We ran HSE06 on r2SCAN geometries on an O atom (bonded to 2 In, 1 Ga and 1 Zn; 2.59 Å from the defect) at interstitial H (charge -1; as H on metal; nearest metals In at 1.9 Å, In at 2.0 Å, Ga at 2.8 Å, Ga at 3.0 Å and In at 3.1 Å) in amorphous indium gallium zinc oxide with an atomic ratio of In:Ga:Zn = 10:1:1 (remark: such values missed their lab check; a learned potential made the glass; usually not the lowest form at this charge) and found that its quadrupole coupling C_Q of ¹⁷O is 3.56 MHz. When As on O's site in monoclinic HfO2 in P21/c (on the O site with 3 Hf neighbours at a mean 2.08 Å, net spin 0 μB at charge +7 and 1 μB at charge +6) is calculated with DD-r2SCAN (remark: it has rearranged away from the named sites; one charge is never the lowest (negative U); an unsure charge correction; the carrier changes its orbital on the way; one vibration describes it poorly; such barriers missed their lab check, and real ones can be far lower), the Marcus capture barrier (electron capture at charge +7) is 0.27 eV. We ran HISS on missing O atom near the interface of amorphous Al2O3 with amorphous InGa3Zn2O8 (0.4 Å into the amorphous Al2O3 from interface 2) (remark: one site in one model; a metastable level in HSE06; a nearby site is lower; a lower state of another sort isn't counted; the same calculation in HSE06 missed its lab check) and found that its transition level above valence band of amorphous InGa3Zn2O8 (+1/0) is 3.34 eV. We ran r2SCAN+rVV10 on an O atom (in C5H13OSi; bonded to C and Si; accepting 2 H bonds from O) of the adsorbed product of the step O-SiMe2(NMe2)* + iPrOH → O-SiMe2(OiPr)* + HNMe2 (earlier: SiMe2(NMe2)2 binds at O-H and loses NMe2 as HNMe2) on OH-terminated α-cristobalite SiO2(101) bearing 4.9 single Si–OH groups per square nanometer (coverage 0.61 per nm²) (remark: the product may have lower forms) and found that its bond length O-C is 1.46 Å, its bond length O-Si is 1.68 Å, its shortest hydrogen-bond length from H to its acceptor (accepted from O) is 1.79 Å and its height above the adsorbate-free surface's top heavy atom is 1.3 Å. When an O atom (bonded to 1 In, 1 Ga and 2 Zn; 3.11 Å from the defect) at interstitial H (charge -1; as H on metal; nearest metals Zn at 1.6 Å, Zn at 1.7 Å, In at 2.3 Å, Ga at 3.3 Å and Zn at 3.5 Å) in low-density a-InGaZnO4 model with ρ = 5.53 g·cm⁻³ is calculated with LAK on r2SCAN geometries (remark: such values missed their lab check; a learned potential made the glass; usually not the lowest form at this charge), the quadrupole coupling C_Q of ¹⁷O is 2.37 MHz. We ran rev-vdW-DF2//r2SCAN+rVV10 on the reaction Ru(EtCp)2 → Ru(EtCp)* + EtCp* (Ru(EtCp)2 = bis(ethylcyclopentadienyl)ruthenium) at a full inhibitor layer of acetylacetone (enol) (bound by Hacac → C5H7O2* + ½ H2; 2.7 per nm²) on bare Co(0001) (1.47 nm² cell) (remark: not checked against measurements; from a constrained structure, not a true saddle) and found that its transition-state energy (relative to the separated reactants) is 4.49 eV, its activation barrier (from the adsorbed state) is 5.15 eV and its shift of the transition-state energy by the inhibitor (inhibited less uninhibited surface, each at its best site) is 4.87 eV. We ran r²SCAN on an O atom (bonded to 1 In and 2 Ga; to 2 In and 2 Ga without the defect; 2.99 Å from the defect) at an O vacancy holding two H (charge +2; as one H on metal and a hydroxyl; the missing O was bonded to 1 In, 1 Ga and 2 Zn; nearest metals Zn at 1.8 Å, Zn at 2.0 Å, Ga at 2.2 Å, In at 2.9 Å and Zn at 3.3 Å) in amorphous indium gallium zinc oxide with an atomic ratio of In:Ga:Zn = 2:1:2 (remark: not checked against measurements; a learned potential made the glass; without the cell's charged background, about 0.2 eV higher per unit of positive charge; with the core hole its sign may differ) and found that its initial-state O 1s binding-energy shift (relative to its element's mean in the defect-free film) is -0.05 eV and its initial-state O 1s binding-energy shift (relative to the same atom without the defect) is 0.04 eV. When cyclo[C(CH2CH3)(O)CCCHCH]* → CH3CH2C(C)(O)CHCHC* on Rh(211) is calculated with harmonic transition-state theory on rev-vdW-DF2 (remark: this method missed its lab check on barriers), the log10 of the forward rate constant in s⁻¹ (200 °C) is 8.0, the log10 of the forward rate constant in s⁻¹ (300 °C) is 8.9, the log10 of the forward rate constant in s⁻¹ (400 °C) is 9.6 and the log10 of the backward rate constant in s⁻¹ (300 °C) is 3.5. We ran PBE0-D3(BJ)/SMD//B3LYP-D4 with no outer waters and a literature proton hydration energy on the aqueous equilibrium [Cr(NH3)3(H2O)3]³⁺ ⇌ [Cr(NH3)3(OH)(H2O)2]²⁺ + H⁺ (remark: the same calculation in ωB97M-V/SMD missed its lab check; the method's mean absolute error on like measurements is 4.1 log units) and found that its pKa at 25 °C is 0.3. When Al_Zr-H_i in monoclinic ZrO2 (charge -2, C1 symmetry, atom: the defect's H, with 3 Zr and 4 O as neighbours) is calculated with r²SCAN, the on-site force constant (stiffest axis, with all other atoms held) is 8.01 eV/Å², the on-site force constant (middle axis, with all other atoms held) is 6.46 eV/Å², the on-site force constant (softest axis, with all other atoms held) is 2.88 eV/Å² and the harmonic zero-point energy with H less that with D is 66 meV. We ran r²SCAN on interstitial N at the coincidence interface of RuAl(110) with N-terminated TiN(111) (one solute atom per 1.64 nm², matched at 13:21 surface cells, rotated by 11.3°, TiN strained by 1.7% and -1.2%) (remark: not checked against measurements; an idealized interface, with no sites tried inside the TiN) and found that its segregation energy from an interstitial site in bulk RuAl (negative if bound) (most stable site) is -0.19 eV. We ran r2SCAN on r2SCAN+rVV10 geometries on a Cl atom (bonded to Al, and to Ti of the surface) of intact adsorbed AlMe2Cl on bare C54-phase TiSi2(001) (coverage 0.64 per nm²) (remark: the thin slab distorts; the surface is metastable, as it has a lower form; at best metastable, as a reacted form is lower) and found that its Bader charge of Cl (ground state) is -0.80 e, its Bader charge of Cl (with the core hole, counting its charge) is -0.10 e and its adsorbate's gain of Bader electrons with the core hole (which overstates the charge transfer) is 0.37. When oxygen vacancy in amorphous indium–gallium oxide (In:Ga atomic ratio 1:1) (180-atom sample no. 4) is calculated with r2SCAN + transition-state theory (remark: a learned potential made the glass; not checked against measurements; corrected for the glass's own relaxation), the activation energy of the defect's diffusivity (charge +2, 100 to 400 °C) is 1.52 eV and the log10 of the diffusivity's Arrhenius prefactor in cm²/s (charge +2, 100 to 400 °C) is -1.3. When the reaction HBr(g) → HBr(surface, split or whole) on clean (100) surface of MgO following HBr adsorption to a coverage of 5.7 molecules/nm² (1.41 nm² cell) is calculated with (RPA+rSE)@PBEsol//r2SCAN+rVV10 (remark: not checked against measurements; a rebuilt layer, which a real surface needn't reach), the mean reaction energy (from zero up to this coverage) is -1.19 eV. We ran GGA-PBEsol on N at the Σ17 (530)[001] symmetric tilt boundary in bcc Mo (one solute atom per 0.87 nm²) (remark: the same calculation in r2SCAN missed its lab check) and found that its segregation energy from an interstitial site in bulk Mo (negative if bound) (most stable site) is -1.89 eV. When the point defect P_Al in sapphire (Al2O3) (charge -2, P relaxed off the site, no free-carrier scattering, averaged over directions) is calculated with r2SCAN + T-matrix and Boltzmann transport (remark: this method missed its lab check on dopants that give free carriers; the defect's scattering is probably a little low), the threshold defect concentration (lowering the lattice thermal conductivity at 300 K by 10%) is 1.9e+19 cm⁻³ and the threshold defect concentration (lowering the lattice thermal conductivity at 300 K by 50%) is 2.8e+20 cm⁻³. When PF3 on Si-terminated NiSi2(111) is calculated with detailed balance with unit sticking on r2SCAN+rVV10//rev-vdW-DF2 (remark: the same calculation in rev-vdW-DF2 missed its lab check on binding energies), the log10 of the desorption rate constant in s⁻¹ (200 °C) is 12.5, the log10 of the desorption rate constant in s⁻¹ (300 °C) is 12.9 and the log10 of the desorption rate constant in s⁻¹ (400 °C) is 13.2. We ran r²SCAN on an extra Sb atom in amorphous Al2O3 (charge +1, mean over cells) (remark: a learned potential made the glass) and found that its Bader charge of Sb (at the start of migration) is 0.66 e, its net spin moment (at the start of migration) is 0 μB, its distance from Sb to its nearest atom (at the start of migration) is 2.11 Å and its strain energy of the glass (at the start of migration) is 2.58 eV. We ran r2SCAN+rVV10 on the reaction Si-N + HBr → Si-Br + H-N of one molecule with one Si-N bond in hydrogenated amorphous silicon carbonitride (a-SiCN:H, 39 at.% H, Si36N22C28H54 cell) (at one 1.77 Å bond picked as typical, with the attacked Si bonded to 1 N and 3 C, and the leaving N to 3 Si at angles of 113° and 119° to the bond) (remark: the glass is a bond-switching model; the molecule is no longer intact at the start) and found that its zero-point correction to the energy of the molecule beside the bond before it reacts (relative to the free gas and the empty glass) is 0.15 eV. We ran r2SCAN ΔSCF on r2SCAN+rVV10 geometries on a surface Ta atom (bonded to 5 N, and to Cl of the adsorbate; 0.6 Å below the adsorbate-free surface's top heavy atom; one of 2 alike) beside intact adsorbed AlCl3 on distorted form of the adsorbate-free c-TaN(100) surface (coverage 0.65 per nm²) (remark: its lab check passed, but had no case like this; the thin slab distorts; the surface is metastable, as it has a lower form; the slab is probably too thin, so it may be 0.4 eV off; its calibration, in a metal, may not carry over) and found that its core-level Ta 4f7/2 binding energy (from the Fermi level, calibrated to one measured line) is 23.91 eV. We ran HSE on a near-interface carbon interstitial in SiO2/4H-SiC(11-20) (0.9 Å into the amorphous SiO2 from interface 1, bonded to 1 C + 2 Si at charge +2, bonded to 1 C + 2 Si at charge -2) (remark: one site in one model; includes a wider rearrangement of the stack; the defect moves or rebonds away from this site; this method missed its lab check) and found that its effective correlation energy U (charge 0) is 1.53 eV. When an isolated Mo adatom on free-standing 1H-phase monolayer MoS2 with one S vacancy in the top surface, strained biaxially by +6% (tensile) is calculated with rev-vdW-DF2 on r2SCAN+rVV10 geometries (remark: not checked against measurements; a trap on the path costs more to leave; assumes that the spin changes freely; leaving the opening costs more), the barrier to pass through the sheet from where it lands (from above) is 0.21 eV and the barrier to pass through the sheet from where it lands (from below) is 1.15 eV. We ran RPBE ΔSCF on r2SCAN+rVV10 geometries on an F atom (in F5Mo; bonded to Mo, and to Ir of the surface; one of 2 alike) of the adsorbed product of the step MoF6 → MoF5* + F* on adsorbate-free Ir (111) facet (coverage 0.98 per nm²) (remark: its lab check passed, but had no case like this; the product may have lower forms) and found that its core-level F 1s binding energy (from the Fermi level, calibrated to one measured line) is 683.02 eV. When interstitial N in wurtzite GaN in P63mc (net spin 1 μB at charge 0 and 0 μB at charge -1) is calculated with HISS (remark: such values missed their lab check), the emission width at 0 K (hole capture at charge -1) is 0.48 eV.